First-principles data

compound & space group & method & remark & result \\
\hline
AgCu2VSe4 & P-42m & HSE06 + spin-orbit coupling & - & intrinsic Seebeck coefficient at 900 K with DOS scattering 892 μV K⁻¹ \\
ReP3 & Pnma & HSE06 + spin-orbit coupling & - & intrinsic Seebeck coefficient at 300 K with DOS scattering 257 μV K⁻¹; intrinsic Seebeck coefficient at 600 K with DOS scattering 116 μV K⁻¹; intrinsic Seebeck coefficient at 900 K with DOS scattering 80 μV K⁻¹ \\
BaIrIn4 & Pmma & r2SCAN + spin-orbit coupling & The undoped crystal's own electrons and holes change the coefficient by 10 μV/K or more up to 10²⁰ per cm³ at 300 K, up to 10²¹ at 600 K and up to 10²¹ at 900 K, and the second set's often at heavier doping and lower temperature too. Those values hang on the overlap, and on giving electrons and holes the same relaxation time. HSE06 gives these bands no gap & intrinsic Seebeck coefficient at 300 K with DOS scattering -9 μV K⁻¹ \\
Ag2CuSbS4 & I-42m & HSE06 + spin-orbit coupling & - & intrinsic Seebeck coefficient at 600 K with DOS scattering -565 μV K⁻¹; intrinsic Seebeck coefficient at 900 K with DOS scattering -368 μV K⁻¹ \\
CuAl3As2Se2 & P-4m2 & r2SCAN + spin-orbit coupling & The undoped crystal's own electrons and holes change the coefficient by 10 μV/K or more up to 10¹⁸ per cm³ at 900 K, and the second set's often at heavier doping and lower temperature too. Those values hang on the gap, and on giving electrons and holes the same relaxation time. r2SCAN usually makes a gap too narrow. HSE06 gives these bands a gap of 1.97 eV & intrinsic Seebeck coefficient at 600 K with DOS scattering -1061 μV K⁻¹ \\
Ca2CdAs2 & Cmc21 & r2SCAN + spin-orbit coupling & - & intrinsic Seebeck coefficient at 600 K with DOS scattering -866 μV K⁻¹ \\
Ba4BiSbO & I4mm & HSE06 + spin-orbit coupling & - & intrinsic Seebeck coefficient at 300 K with DOS scattering -221 μV K⁻¹ \\
ordered PtSe0.25S0.75 & P-4m2 & HSE06 + spin-orbit coupling & - & intrinsic Seebeck coefficient at 600 K with DOS scattering -97 μV K⁻¹ \\
Ta2NiSe7 & C2/m & r2SCAN + spin-orbit coupling & The undoped crystal's own electrons and holes change the coefficient by 10 μV/K or more up to 10²⁰ per cm³ at 300 K, up to 10²¹ at 600 K and up to 10²¹ at 900 K, and the second set's often at heavier doping and lower temperature too. Those values, of which some even have their sign reversed, hang on the overlap, and on giving electrons and holes the same relaxation time. r2SCAN can close a real gap. HSE06 gives these bands no gap & intrinsic Seebeck coefficient at 300 K with DOS scattering -15 μV K⁻¹ \\
vacancy-ordered double perovskite Cs2PdI6 & - & HSE06 + spin-orbit coupling & - & intrinsic Seebeck coefficient at 300 K with DOS scattering -683 μV K⁻¹; intrinsic Seebeck coefficient at 600 K with DOS scattering -373 μV K⁻¹; intrinsic Seebeck coefficient at 900 K with DOS scattering -264 μV K⁻¹ \\
BaYCuSeS2 & Cmcm & r2SCAN + spin-orbit coupling & - & intrinsic Seebeck coefficient at 600 K with DOS scattering -793 μV K⁻¹ \\
Ca3SnTe4 & P4/mmm & r2SCAN + spin-orbit coupling & The undoped crystal's own electrons and holes change the coefficient by 10 μV/K or more up to 10¹⁸ per cm³ at 900 K, and the second set's often at heavier doping and lower temperature too. Those values hang on the gap, and on giving electrons and holes the same relaxation time. r2SCAN usually makes a gap too narrow. HSE06 gives these bands a gap of 0.86 eV & intrinsic Seebeck coefficient at 300 K with DOS scattering 122 μV K⁻¹ \\
Ag3AsSe4 & I-42m & HSE06 + spin-orbit coupling & - & intrinsic Seebeck coefficient at 300 K with DOS scattering -928 μV K⁻¹; intrinsic Seebeck coefficient at 600 K with DOS scattering -444 μV K⁻¹; intrinsic Seebeck coefficient at 900 K with DOS scattering -281 μV K⁻¹ \\
Sr2ZnHfS5 & Cmc21 & r2SCAN + spin-orbit coupling & - & intrinsic Seebeck coefficient at 600 K with DOS scattering -826 μV K⁻¹ \\
BiRe2O6 & C2/c & HSE06 + spin-orbit coupling & - & intrinsic Seebeck coefficient at 300 K with DOS scattering 2 μV K⁻¹ \\
NbSeCl3 & P2/c & HSE06 + spin-orbit coupling & - & intrinsic Seebeck coefficient at 900 K with DOS scattering -55 μV K⁻¹ \\